Computed values

At the r2SCAN+rVV10 level, rhombohedral CuTb8Ag8Rb15Cl48 [R3m] (remark: 4f moments left out) shows a magnetic moment per atom of 0.0 Bohr magnetons per atom. At the r2SCAN level, orthorhombic ordered Ba0.5Ca0.5Sn [Pmmn] shows a modulus of rigidity (G) of 20 GPa and a Young's modulus E of 50 GPa. At the r2SCAN level, orthorhombic LuLaO3 shows a volume per atom of 15 Å³/atom. According to r2SCAN, rhombohedral Ru4WZrLu2 [R-3m] has a modulus of rigidity (G) of 85 GPa and a Young's modulus E of 221 GPa. At the r2SCAN level, monoclinic CuAs2O6 [C2/m] shows a computed direct band gap of 0.92 eV. According to r2SCAN+rVV10, cubic TlSbO3 [Fd-3m] has a modulus of rigidity (G) of 77 GPa and a Young's modulus E of 194 GPa. According to r2SCAN, Ge2SiN4 [P21/m] has a ρ of 4.67 g/cm^3, a ΔE vs. competing phases of 8 meV per atom and an atomisation energy per atom of 5.04 eV/atom. At the r2SCAN+U level, CaMn3Si2O8 [Pmn21] shows an overpotential for water oxidation to O₂ of 0.58 V, a ΔG(OH* → O*) of 1.47 eV, a free energy of adsorption ΔG_ads of OH of 0.56 eV and an absolute deviation of ΔG_O − ΔG_OH from 1.6 eV of 0.13 eV. At the r2SCAN level, triclinic Nb20ScGdLi2O32 [P1] shows a volume per atom of 13 Å³/atom. According to r2SCAN+rVV10, CsSe4S5 [P-1] has a surface energy weighted by Wulff facet area fractions of 0.17 J/m^2, a proportion of the equilibrium particle surface occupied by the dominant facet type of 23 %, a flatness of the Wulff construction of 1.44, an elongation of the equilibrium crystal shape of 1.06, an ECS sphericity of 0.89 and an energy of formation for a particle 5 nanometres in size of -0.198 eV/atom. According to r2SCAN, rhombohedral Nb4HfIn4Ba7O24 [R3m] has a ρ of 6.86 g/cm^3 and an atomisation energy per atom of 6.02 eV/atom. According to HSE06, tetragonal Cd2PoSe [I-42d] has a volume per atom of 33 Å³/atom. According to r2SCAN+U, LiGdMg2Mo6O16 [P3m1] has a magnetic moment per atom of 0.0 Bohr magnetons per atom. According to r2SCAN+rVV10, tetragonal SnRuBa [P4/nmm] has a volume per atom of 28 Å³/atom. At the r2SCAN+U+rVV10 level, MnTa2F12 [R-3] (remark: the magnetic order is undecided) shows a magnetic moment per atom of 0.3 Bohr magnetons per atom. According to HSE06 with spin-orbit coupling, orthorhombic HfPbS3 [Pnma] has a HSE06 direct–fundamental gap difference including SOC of 0.15 eV and an Eg(HSE06) − Eg(HSE06+SOC) of 0.16 eV.